First-principles data

1. monoclinic Cl1 Cs5 F4 (110) in C2/m, No. 12, 8.1 Å thick film: DFT (r2SCAN) E_vac − E_VBM 5.39 eV
2. Bi2O2S in Pnnm, (100) surface, 7.6 Å film: DFT (LDA) E_vac − E_VBM 5.26 eV
3. monoclinic Hf1 Se10 Zr4 in C2/m, No. 12, sheet, 2-layer stack: HSE06+D3 E_vac − E_VBM 6.13 eV
4. orthorhombic O4 Ti1 W1 (100) in P2_12_12, No. 18, 4.6 Å thick film: hybrid DFT (HSE06) (remark: doubtful: this k-mesh is coarse for a metal) E_vac − E_VBM 6.26 eV
5. orthorhombic Pd1 Rb2 Se2 (100) in Immm, No. 71, 7.6 Å thick film: DFT (LDA) E_vac − E_VBM 2.63 eV
6. rhombohedral Al1 As4 B3 (11-20) in R3m, No. 160, 7.0 Å thick film: DFT-PBEsol E_vac − E_VBM 5.12 eV
7. triclinic Na1 O4 S1 (001) in P-1, No. 2, 11.5 Å thick film: HISS E_vac − E_VBM 9.42 eV
8. S4 Sb6 Te5, sheet: HSE12 (remark: doubtful) E_vac − E_VBM 5.46 eV
9. orthorhombic In2 Mo1 O8 Te1 (010) in Cmmm, No. 65, 10.4 Å thick film: hybrid DFT (HSE06) E_vac − E_VBM 5.80 eV
10. monoclinic Rb2 Te5 (001) in C2/m, No. 12, 15.3 Å thick film: DFT-PBEsol E_vac − E_VBM 3.36 eV
11. monoclinic Al1 In1 Te3 (010) in Cc, No. 9, 6.4 Å thick film: r²SCAN+D3(BJ)-ATM E_vac − E_VBM 5.51 eV
12. rhombohedral C2 Ca1 F6 O6 S2 in R-3, No. 148, sheet, 2-layer stack: DFT (LDA) E_vac − E_VBM 7.79 eV
13. tetragonal As1 In5 P4 (100) in I-4, No. 82, 18.7 Å thick film: DFT-PBEsol E_vac − E_VBM 4.67 eV
14. cubic Cl6 Fr2 Ni1 (110) in Fm-3m, No. 225, 7.3 Å thick film: hybrid DFT (HSE06) E_vac − E_VBM 7.50 eV
15. orthorhombic Ag1 S1 Sr1 Te2 Y1 (010) in Cmcm, No. 63, 21.4 Å thick film: HISS E_vac − E_VBM 4.12 eV
16. monoclinic S3 Sn1 Sr2 (001) in C2/c, No. 15, 4.0 Å thick film: SG4 E_vac − E_VBM 3.65 eV